Calculated properties

Crystal & Case & Method & Harmonic average of the effective mass of holes over crystal directions [m₀] & E(ε) − E(0) [meV/atom] & Average in-plane stress (tensile positive) [N/m] \\
\hline
Zr$_{2}$Se$_{3}$S & two-dimensional (2D) nanosheet, +1.5% biaxial strain in its plane & DFT (PBEsol) & 0.182 & 4.426 & 1.188 \\